Simulation summary

[LDA] Hf₂Cd(0 0 1) surface [I4/mmm, No. 139], 13.7 Å film: electronic density of states near the Fermi level (within about 0.2 eV) = 1.173 states/eV per atom
[PBEsol] NbMo [Cmmm]: electronic density of states near the Fermi level (within about 0.2 eV) = 0.634 states/eV per atom, Fermi velocity averaged over the Fermi surface = 7.566 10⁵ m/s
[r2SCAN+D4] Se [Pbam]: electronic density of states near the Fermi level (within about 0.2 eV) = 0.474 states/eV per atom
[PBEsol] ScAg₂, (100)-oriented slab, about 7 Å thick: electronic density of states near the Fermi level (within about 0.2 eV) = 0.806 states/eV per atom
[PBE] CoAl₆(1 0 0) surface [C2/m, No. 12], 12.9 Å film: electronic density of states near the Fermi level (within about 0.2 eV) = 0.389 states/eV per atom
[PBEsol] Al2Cu [P2/m], (001) surface, 13.2 Å film: electronic density of states near the Fermi level (within about 0.2 eV) = 0.358 states/eV per atom
[PBE] Pt2GeSi, (010) film, about 12 Å thick (on the ordered crystal's own axes): electronic density of states near the Fermi level (within about 0.2 eV) = 0.448 states/eV per atom
[PBEsol] full-Heusler LiPd₂Ge: electronic density of states near the Fermi level (within about 0.2 eV) = 0.447 states/eV per atom, Fermi velocity averaged over the Fermi surface = 7.151 10⁵ m/s
[r2SCAN] TiTaCN(112̄0) surface [R3m, No. 160], 6.1 Å film (remark: doubtful): electronic density of states near the Fermi level (within about 0.2 eV) = 0.401 states/eV per atom
[LDA] AgIn, (100)-oriented slab, about 7 Å thick (on the ordered crystal's own axes), with Al for the outermost In: electronic density of states near the Fermi level (within about 0.2 eV) = 0.356 states/eV per atom
[PBE] WAlN₂(112̄0) surface [P3m1, No. 156], 8.9 Å film: electronic density of states near the Fermi level (within about 0.2 eV) = 0.278 states/eV per atom
[PBEsol] PrCuAl3 [I4mm]: electronic density of states near the Fermi level (within about 0.2 eV) = 1.772 states/eV per atom, spin polarisation of the electronic states near the Fermi level = 82.40 %, largest on-site spin moment = 1.924 Bohr magnetons